Calculated properties

Calculations on AgFeOTe (space group R3m) with DFT (PBE) (remark: not the ground state) yield an average DOS within approximately ±0.2 eV of the Fermi level of 0.728 states/eV per atom, a Fermi velocity averaged over the Fermi surface of 3.518 10⁵ m/s, a degree of spin polarisation around E_F of -34.03 % and a maximum atom-resolved spin moment of 3.453 Bohr magnetons.
Calculations on ordered Sn0.25Ge0.75 (space group R3m) (uniaxially strained by -0.5% along [11-20]) with PBE+D3 yield a calculated bandgap energy of 0.0 eV.
With DFT (PBEsol), we obtain for Ti5Al2C3 MAX phase (-1% equibiaxial strain in (10-10)) an average DOS within approximately ±0.2 eV of the Fermi level of 0.330 states/eV per atom, an E(ε) − E(0) of 2.962 meV atom⁻¹ and an avg. in-plane stress (+ = tension) of -3.746 GPa.
Calculations on ordered In0.5Al0.5N (space group R3m) (at 3 gigapascals) with DFT (PBEsol) (remark: without LO-TO splitting) yield an ω_max(Γ) of 735 1/cm.